Computed values

C<sub>2</sub>TaTi (space group P2/m) (+1.5% strain applied along the [001] axis) was studied in TPSS, where its density of states within about 0.4 eV of the Fermi level equals 0.290 states/eV per atom.